Simulation summary

formula & symmetry & case & theory & remark & result \\
\hline
H2S adsorbed on Si(111), with one CH3 on each top Si atom & - & coverage 0.87 per nm², intact & ωB97M-V//r²SCAN+rVV10 & not checked against measurements & E$_{ad}$ (negative values indicate attraction to the surface) -0.14 eV \\
SnO$_{2}$ (P42/mnm) heavily doped with Sb to 1.7×10²¹ cm⁻³ (6.25% substitution of Sn) & - & periodic dopants in the neutral charge state, lattice vectors of the r2SCAN-relaxed undoped host, spin-orbit effects omitted & DFT-r2SCAN & not checked against measurements & ΔE$_{VBM}$ (doped minus undoped, host cores aligned) -0.065 eV; unfolded spectral weight of the valence band maximum 99 %; projection of the VBM state onto Sb 0.0 %; CBM shift upon doping, with host-core alignment -0.261 eV; unfolded spectral weight of the conduction band minimum 97 %; atom-projected weight of Sb at the conduction band edge E$_{C}$ 7.4 % \\
NH$_{2}$/NH-terminated amorphous Si$_{3}$N$_{4}$ (4.3 NH$_{2}$/nm², 4.3 NH/nm²) & - & reaction N-H* + MoCl5 → N-MoCl4* + HCl at a full inhibitor layer of butanoic acid (bound by nPrCOOH + NH2* → C4H7O2* + NH3; 4.3 per nm²), less one molecule per cell,, 1.16 nm² supercell, gas pressure 10 Pa & transition-state theory on rev-vdW-DF2//r²SCAN+rVV10 & not checked against measurements; from a constrained structure, not a true saddle; its edge-sharing tetrahedra may be unusually reactive; one patch of a glass that a learned potential made; the slab has a lower form; the true top may be higher; with estimated vibrations & Arrhenius parameter E$_{a}$ for the rate constant from the adsorbed state at 400 °C 1.32 eV; log10 of the rate constant from the adsorbed state in s⁻¹ at 400 °C 3.3; decadic logarithm of the reaction probability per incident molecule at 400 °C -9.8 \\
Mo/o-Hf$_{0.5}$Zr$_{0.5}$O$_{2}$/Mo stack in short circuit ((001)-oriented Pca2_1 film, (110)-oriented metal) & - & t = 8 cation layers, ordered alloy, bcc Mo strained to film, monodomain, abrupt interfaces, P = 0 for cubic fluorite, +1/2 O per outermost cation at top interface, P up (toward top) & PBEsol with a finer k-mesh on r²SCAN+rVV10 geometries & the same calculation in HSE06 missed its lab check & E$_{C}$ − E$_{F}$ at the interface that the polarisation points away from 1.36 eV; electron injection barrier at the electrode to which the polarization points 1.28 eV; Schottky barrier for holes Φ$_{Bp}$ (P away from the contact) 2.68 eV; depth of the valence-band maximum below the electrode Fermi level (P toward the interface) 2.76 eV \\
clean InP(110) & - & reaction Ga(C2H5)3(g) → Ga(C2H5)2* + C2H5* (dissociative adsorption; Ga(C2H5)2 goes to the P atom and C2H5 to the In atom) at two top atoms that surface each other across a trough (bare In and bare P), 1.47 nm² cell & ωB97M-V//r²SCAN+rVV10 & r2SCAN+rVV10 missed its lab check on barriers & E$_{a}$ from the adsorbed state 0.20 eV; ΔE‡ measured from the infinitely separated reactants -1.32 eV; reverse reaction barrier 0.09 eV \\
Mg-doped polar orthorhombic ZrO$_{2}$ (Pca2₁) with Mg on 3.12% of cation sites and charge-compensating vacancies on 1.56% of O sites & - & +3% biaxially strained (111) film, disorder represented by a single Zr$_{31}$MgO$_{63}$ SQS, concerted polarization flip, polar and spacer layers exchanging roles & r²SCAN+rVV10 & not checked against measurements; the polar phase is strongly distorted & polarisation switching barrier 17.0 meV per formula unit; energy offset of the reversed-polarization state from the starting state, without dopant migration 10.9 meV per formula unit; ferroelectric polarization P$_{s}$ along c, half of the total reversal 2P_s 38.1 μC/cm²; out-of-plane spontaneous polarization 21.4 μC/cm² \\
the gas-phase dissociative ionization e⁻ + TaF5(NH3) → TaF4(NH3) + F⁺ + 2 e⁻ & - & - & B2GP-PLYP-D3(BJ)//ωB97X-D3(BJ) & not checked against measurements & thermochemical threshold E$_{th}$(0 K) 23.74 eV \\
cubic AlScAu$_{2}$ & Fm-3m & - & DFT-PBEsol & not checked against measurements; the lattice has imaginary phonons at 295 K in one or more functionals & squared intraband plasma frequency in energy units, ħ²ω_p² 37.8 eV² \\